DFT results

crystal, case, method, remark, per-cell infrared absorption intensity for light polarized normal to the surface [km/mol]
Q³ α-cristobalite SiO2(101) surface (4.9 SiOH nm⁻²), "band of the bend of CH bonded to two C and Ir (the highest in wavenumber of 5 such; 3 modes per cell) at the reacting site after the step O-H* + Ir(MeCp)(chd) → O-Ir(chd)* + MeCpH (chd = 1,3-cyclohexadiene), computational cell 1.6 nm² in area", rev-vdW-DF2, not checked against measurements; the product may have lower forms, 3.2